Computed values

*Zn(C2H5)Cl → *Zn(C2H5) + *Cl over Ir(111) / rev-vdW-DF2 (remark: this method missed its lab check) / apparent activation barrier, referenced to the gas-phase reactant: -1.56 eV
the reaction RuO3* → RuO2* + O* on Ru(0001) precovered with 9.8 O per nm², 1.02 nm² cell / RPBE//rev-vdW-DF2 (remark: any barrier to entering the layer is left out) / apparent activation barrier, referenced to the gas-phase reactant: -1.26 eV
reaction CpH* → (Cp)* + H* on Rh(111) precovered with 7.9 CO per nm², cell cross-section 1.01 nm^2 / r2SCAN+rVV10//rev-vdW-DF2 (remark: the same calculation in rev-vdW-DF2 missed its lab check on clean surfaces' barriers; any barrier to entering the layer is left out; the slab's lower magnetic state isn't used) / apparent activation barrier, referenced to the gas-phase reactant: -2.18 eV
reaction Al(CH3CH(CH2)CH3)3* → Al(CH3CH(CH2)CH3)2* + CH3CH(CH2)CH3* on Al/Ni-terminated NiAl(110) precovered with 3.0 (Cp) per nm², cell cross-section 1.64 nm^2 / r2SCAN+rVV10//rev-vdW-DF2 (remark: the same calculation in rev-vdW-DF2 missed its lab check on clean surfaces' barriers; the barrier may be too high, as the path starts above the reactants' lowest state; the saddle has no imaginary mode on a rigid slab) / apparent activation barrier, referenced to the gas-phase reactant: 0.68 eV
dissociation of adsorbed HF into F* and H* on Mo(110) at a F precoverage of 7.1 nm⁻², cell cross-section 1.12 nm^2 / optB88-vdW//rev-vdW-DF2 (remark: the same calculation in rev-vdW-DF2 missed its lab check on clean surfaces' barriers; any barrier to entering the layer is left out) / apparent activation barrier, referenced to the gas-phase reactant: 0.21 eV
reaction Ni(dmap)2* → Ni(CH3N(CH2)CH2CH(CH3)O)(dmap)* + H* on Ni(111), dmap: 1-dimethylamino-2-propoxide / RPBE//rev-vdW-DF2 / apparent activation barrier, referenced to the gas-phase reactant: 1.36 eV
the reaction Si3H8* → SiH3SiH2SiH2* + H* on Si-terminated C54-TiSi2(111) precovered with 10.3 Cl per nm², 1.36 nm² cell / r2SCAN+rVV10//rev-vdW-DF2 (remark: the same calculation in rev-vdW-DF2 missed its lab check on clean surfaces' barriers; the layer has a lower arrangement that the search missed; the surface itself rearranges; counts from the reactant's rearranged layer; the top may be too high, as its layer is in a higher form than the reactant's; may include a further rebuilding of the surface) / apparent activation barrier, referenced to the gas-phase reactant: 1.83 eV
loss of one Cl atom from adsorbed SiCl2F2 to the Co/Si-terminated CoSi(100) surface, leaving SiClF2* and Cl* / rev-vdW-DF2 (remark: this method missed its lab check; DFT didn't follow the whole path) / apparent activation barrier, referenced to the gas-phase reactant: -0.21 eV
elementary reaction *Al(acac)I2 → *Al(acac)I + *I over Al/Co-terminated CoAl(110), acac: acetylacetonate / rev-vdW-DF2 (remark: this method missed its lab check; the barrier may be far too high, as the path may not begin at the reactant's lowest pose) / apparent activation barrier, referenced to the gas-phase reactant: -2.38 eV
the reaction SiF3CH3* → SiF2CH3* + F* on Si-terminated CoSi2(111) / RPBE//rev-vdW-DF2 / apparent activation barrier, referenced to the gas-phase reactant: 1.54 eV
Al–acac bond scission (Al(acac)Cl2* → AlCl2* + acac*) over Al/Ir-terminated IrAl(110), acac: acetylacetonate / RPBE//rev-vdW-DF2 / apparent activation barrier, referenced to the gas-phase reactant: 0.93 eV
decomposition SiF3I* → SiF2I* + F* over Si-terminated PtSi(011), indexed with b < a < c / RPBE//rev-vdW-DF2 (remark: further bonds break past the saddle) / apparent activation barrier, referenced to the gas-phase reactant: 1.22 eV
reaction Mo(N(CH3)2)4* → Mo(N(CH3)2)3* + N(CH3)2* on Si-terminated tetragonal MoSi2(112) precovered with 6.1 Cl per nm², cell cross-section 1.65 nm^2 / r2SCAN+rVV10//rev-vdW-DF2 (remark: the same calculation in rev-vdW-DF2 missed its lab check on clean surfaces' barriers; the surface itself rearranges; the layer rearranges into a higher form than its reference, and a lower one may exist; the search may have missed a lower arrangement of the layer; may include a further rebuilding of the surface; any barrier to entering the layer is left out) / apparent activation barrier, referenced to the gas-phase reactant: -0.25 eV
the reaction SiH2I2* → SiH2I* + I* on Cu(111) / rev-vdW-DF2 (remark: this method missed its lab check; it probably has a faster way to split) / apparent activation barrier, referenced to the gas-phase reactant: -2.08 eV
acetylacetonate release SiH3OC(CH3)(CHC(CH3)(O))* → acac* + SiH3* on mixed Ni/Si-terminated NiSi(111), acac: acetylacetonate / r2SCAN+rVV10//rev-vdW-DF2 (remark: the same calculation in rev-vdW-DF2 missed its lab check) / apparent activation barrier, referenced to the gas-phase reactant: -2.13 eV
elementary step SiH3Br* + * → SiH3* + Br* on tetragonal WSi2(112) with Si termination / RPBE//rev-vdW-DF2 / apparent activation barrier, referenced to the gas-phase reactant: 0.46 eV
reaction Cu(acac)2* → Cu(acac)* + acac* on Al-terminated θ-CuAl2(001), acac: acetylacetonate / RPBE//rev-vdW-DF2 (remark: the saddle has no imaginary mode on a rigid slab; the surface itself rearranges; it probably has a faster way to split) / apparent activation barrier, referenced to the gas-phase reactant: -1.93 eV
the reaction Al(C2H5)2Br* → Al(C2H5)2* + Br* on Al-terminated Al3Ti(110) / r2SCAN+rVV10//rev-vdW-DF2 (remark: the same calculation in rev-vdW-DF2 missed its lab check; only an estimate, as no saddle converged; a reactant or product has no intact minimum) / apparent activation barrier, referenced to the gas-phase reactant: -1.51 eV